First-principles data

## orthorhombic Co2In4Sc5 (Pbam, orthorhombic)
r²SCAN results
shear modulus: 52.5 GPa
elastic modulus (E): 130 GPa
Poisson coefficient: 0.24
mass density: 6.13 g/cm3
bulk modulus −V(∂P/∂V): 82.4 GPa
universal elastic anisotropy (AU): 0.16